DFT results

* AlIn3N4 (P-43m): HSE06 (remark: doubtful: it includes the strain energy of another functional's geometry) ΔH_mix relative to AlN (F-43m) and InN (F-43m) 39.52 meV/atom
* RuRh2Ag (P3m1): MACE-MPA-0 (machine-learned potential) B0 193 GPa
* Rb2TlNO4 (Imm2): PBEsol lowest optical phonon frequency at Γ (imaginary shown as negative) 31.25 cm-1, average high-frequency dielectric constant 3.749, static refractive index n(0) averaged over directions 1.936
* Cu3AsSe4 (P-43m), at 0.5 GPa: PBEsol+D3(BJ) calculated bandgap energy 0.00 eV [experiment: Cu3AsSe4 (I-42m) at ambient pressure: band gap 0.88 eV (298 K)]
* Zr3TiV2C6 (P3m1): HSE06 calculated bandgap energy 0.00 eV
* Ag5Li (Pmmm), on the lattice of Ag5Cu: r2SCAN mean density of states in a window of roughly ±0.2 eV centred on EF 0.251 states/eV per atom
* Ta2Pd3Ag (P4mm): PBEsol mean density of states in a window of roughly ±0.2 eV centred on EF 0.570 states/eV per atom, ħω_p (directional average) 3.085 eV, ħω_p,ab 3.368 eV, free-carrier plasma energy in the c direction 2.424 eV, mean ρ0 × λ over crystal directions 21.09 10⁻¹⁶ Ω m², ρλ perpendicular to the c-axis 17.12 10⁻¹⁶ Ω m²
* hexagonal close-packed Al, uniaxial [0001] strain of -0.8%: HSE06 (remark: doubtful: the k-mesh, or the interpolation on it, may be too coarse) mean density of states in a window of roughly ±0.2 eV centred on EF 0.368 states/eV per atom